- RbCr2Cl5 (Cmmm, no. 65): r2SCAN+U+rVV10 total magnetic moment per atom 0.00 μ_B/atom
- Y3O3BrCl2 (Cmme, no. 67): r2SCAN+D4 total magnetic moment per atom 0.00 μ_B/atom
- PrMn2Sb3O12 (P3, no. 143): r2SCAN+U (remark: 4f moments left out; the magnetic order is undecided) total magnetic moment per atom 0.44 μ_B/atom
- SrDyRh2 (Fm-3m, no. 225): PBE (remark: 4f moments left out) total magnetic moment per atom 0.00 μ_B/atom